{"compound": "low-density amorphous InGaZnO4 (4.75 g/cm³)", "system": "In atom (neighbours O at 2.09, 2.16, 2.19 and 2.27 Å; H at 1.79 Å; nearest metal Ga at 2.99 Å; 1.79 Å from the defect) at an O vacancy holding two H (charge 0; as two H on metals; the missing O was bonded to 2 In, 1 Ga and 1 Zn; nearest metals In at 2.0 Å, Ga at 2.3 Å, In at 2.5 Å, Zn at 2.5 Å and Zn at 3.4 Å)", "method": "DFT-r2SCAN", "remark": "such values missed their lab check, which had only other elements; a learned potential made the glass", "¹¹⁵In NMR quadrupolar coupling parameter C_Q [MHz]": 189, "quadrupolar asymmetry parameter η_Q": 0.73}
{"compound": "gas-phase reaction As(NMe2)3 + H2O → As(NMe2)2(OH) + HNMe2", "method": "r2SCAN-D4//PBE0-D3(BJ)", "remark": "not checked against measurements; the barrier from the reactants' complex may be much higher", "single-step enthalpy barrier at 298 K from separated reactants [kJ mol⁻¹]": 56.1}
{"compound": "β-Si3N4(0001) with mixed OH/NH termination (6.0 and 6.0 groups per nm², respectively)", "system": "HfI4 adsorbed, simulation cell cross-section 1.50 nm²", "method": "transition-state theory on rev-vdW-DF2//r2SCAN+rVV10", "remark": "not checked against measurements; includes a surface proton's move; the slab has a lower form", "activation energy of non-dissociative desorption at 250 °C (Arrhenius) [eV]": 1.16, "lg(k_des/s⁻¹), molecular desorption, T = 150 °C": 4.5, "lg(k_des/s⁻¹), molecular desorption, T = 250 °C": 7.1, "lg(k_des/s⁻¹), molecular desorption, T = 350 °C": 8.9, "lg(k_des/s⁻¹), molecular desorption, T = 450 °C": 10.2}
{"compound": "free-standing (01-11) film of 8 cation layers cut from hexagonal (P-3m1) La2O3", "system": "indices based on a 3.9 × 3.9 × 6.1 Å unit cell, bare surfaces", "method": "r2SCAN+rVV10", "remark": "not checked against measurements; the k-mesh can miss a band edge", "EA (bulk band edge, mean of both faces) [eV]": 1.00}
{"compound": "interstitial oxygen in amorphous indium gallium oxide (In:Ga = 2:1)", "system": "site forming a peroxide in charge state 0, one O bonded to Ga (1.98 Å) and In (2.26 Å), the other to two In (2.22 and 2.24 Å), Fermi level at the CBM, relative to ½O2", "method": "DFT-HSE06", "remark": "a learned potential made the glass; not checked against measurements, and a related check on crystals missed; a single hole may be bound too weakly; one site in one model", "E^f (q = -1) [eV]": 0.64}
{"compound": "amorphous In2O3 (a-In2O3)", "system": "In atom (neighbours O at 2.08, 2.11, 2.14, 2.18 and 2.30 Å; nearest metal In at 3.21 Å; 2.23 Å from the defect) at an O vacancy (charge +1; the missing O was bonded to 4 In; nearest metals In at 1.9 Å, In at 2.2 Å, In at 2.2 Å, In at 2.7 Å and In at 4.0 Å)", "method": "DFT-r2SCAN", "remark": "not checked against measurements; a learned potential made the glass; it may ionize in a larger cell; this method's Ga and In couplings were 30 to 70% too small in two measured radicals; the isotropic part lacks core polarization; this form is never the stable one in HSE06", "A_iso(¹¹⁵In) [MHz]": 71.0, "smallest-magnitude principal value of the ¹¹⁵In hyperfine tensor [MHz]": 63.0, "principal hyperfine parameter A_ii of ¹¹⁵In (second largest in magnitude) [MHz]": 65.0, "principal hyperfine parameter A_ii of ¹¹⁵In (largest in magnitude) [MHz]": 85.0}
{"compound": "α-AlF3(01-12) with a single AlF3 ad-unit", "system": "reaction Al* + 3 F* + H2(g) → AlHF2(g) + HF(g) at the added Al atom (originally bonded to 5 F), 1.92 nm^2 surface supercell", "method": "rev-vdW-DF2//r2SCAN+rVV10", "remark": "r2SCAN+rVV10 missed its lab check on which materials etch", "overall reaction energy per atom removed [eV]": 4.37}
{"compound": "gas-phase reaction WF5 + SiH4 → WHF4 + SiH3F", "method": "PBE0-D3(BJ)", "remark": "not checked against measurements", "single-step enthalpy barrier at 298 K from separated reactants [kJ mol⁻¹]": 32.1, "entropy of the transition state relative to the separated reactants at 298 K and 1 bar, single step [J/(mol K)]": -156}
{"compound": "atomic H adsorbed on TiN(111), with a full layer of F in the places of the next N", "system": "surface coverage 1.08 /nm²", "method": "r2SCAN+rVV10", "remark": "an idealized termination; a bond of the surface opens", "shortest bond from adsorbate H to surface Ti [Å]": 1.77}
{"compound": "vacancy-compensated Pbcn-HfO2 containing 3.12 at.% Y and 3.12 at.% Gd on a cation basis with 1.56% of its O sites empty", "system": "zero pressure, one Hf30YGdO63 SQS", "method": "r2SCAN+rVV10", "remark": "not checked against measurements", "smallest pseudocubic lattice constant [Å]": 4.962, "intermediate pseudocubic lattice parameter [Å]": 5.200, "maximum pseudocubic lattice parameter [Å]": 5.643}
{"compound": "cubic gallium monophosphide (GaP)", "space_group": "F-43m, no. 216", "system": "slip by 1/6[11-2] on the (111) plane, glide set, p = 10×10²⁰ cm⁻³", "method": "HSE06 on r2SCAN geometries", "remark": "not checked against measurements", "unstable SFE with out-of-plane relaxation only [mJ/m²]": 1145, "γ-surface energy at the full slip vector, atoms relaxed only perpendicular to the slip plane [mJ/m²]": 34.8}
{"compound": "aqueous Si–F bond breaking by H2O with HF as promoter in Si(SiH3)3–F (cluster model for Si following halogen-based etching)", "system": "3 additional explicit H₂O, etchant at 1 mol L⁻¹, associative reaction path", "method": "ωB97M-V/C-PCM//B3LYP-D4", "remark": "this method missed its lab check", "Δ‡G at 25 °C (greatest increase from the reactants or any preceding local minimum) [kJ mol⁻¹]": 80.1, "log10 of the Eyring rate constant per bond (s⁻¹) at 25 °C and 1 M etchant": -1.2}